Calculated properties

Q: What does harmonic transition-state theory on rev-vdW-DF2 give for O3* dissociation to O2* and O* on Rh(211) with 1.7 preadsorbed methylcyclopentadienyl groups per nm² (slab area 1.78 × 10⁻¹⁴ cm² per cell) (remark: this method missed its lab check on clean surfaces' barriers; an adsorbed state may be short-lived; it may split as it lands; the layer has a lower arrangement that the search missed; no saddle was found on the path)?
A: The log10 of the forward rate constant in s⁻¹ (200 °C) is 12.0, the log10 of the forward rate constant in s⁻¹ (300 °C) is 12.3 and the log10 of the forward rate constant in s⁻¹ (400 °C) is 12.5.

Task: estimate the harmonic transition-state theory on r2SCAN+rVV10//rev-vdW-DF2 result for the reaction Al(C2H5)3* → Al(C2H5)2* + C2H5* on Al-terminated γ-TiAl(110) precovered with 3.7 N(CH3)2 per nm² (1.37 nm² cell) (remark: the same calculation in rev-vdW-DF2 missed its lab check on clean surfaces' barriers; it may split as it lands; the barrier may be far too high, as the path may not begin at the reactant's lowest pose; the layer rearranges into a higher form than its reference, and a lower one may exist; getting through the layer probably has a higher barrier; the slab's lower magnetic state isn't used; may be too fast, as any rise to the separated fragments isn't counted).
Answer: log10 of the forward rate constant in s⁻¹ (200 °C) 3.2, log10 of the forward rate constant in s⁻¹ (300 °C) 4.6 and log10 of the forward rate constant in s⁻¹ (400 °C) 5.5

Q: What does harmonic transition-state theory on rev-vdW-DF2 give for the step Al(CH2CHCH2)* → Al* + CH2CHCH2* on the Al-terminated NiAl(100) face (remark: this method missed its lab check on barriers; the saddle has no imaginary mode on a rigid slab; the barrier may be too low, as DFT didn't follow the whole path)?
A: The log10 of the forward rate constant in s⁻¹ (200 °C) is 10.0, the log10 of the forward rate constant in s⁻¹ (300 °C) is 10.7, the log10 of the forward rate constant in s⁻¹ (400 °C) is 11.2 and the log10 of the backward rate constant in s⁻¹ (300 °C, per site at unit coverages) is 3.4.

Q: What does harmonic transition-state theory on RPBE//rev-vdW-DF2 give for Ni(CO)4* → Ni(CO)3* + CO* on Ni-terminated δ-Ni2Si(100) (lattice parameters b < a < c) (remark: it probably has a faster way to split; no saddle, as the path falls straight to the products)?
A: The log10 of the forward rate constant in s⁻¹ (200 °C) is 7.7, the log10 of the forward rate constant in s⁻¹ (300 °C) is 8.4, the log10 of the forward rate constant in s⁻¹ (400 °C) is 8.9, the log10 of the backward rate constant in s⁻¹ (300 °C, per site at unit coverages) is -6.0 and the log10 of the reaction probability per collision from the gas (300 °C) is -0.5.